[optPBE-vdW] orthorhombic CaRa3O4 [Cmmm]: Debye temperature from elastic constants = 248.7 K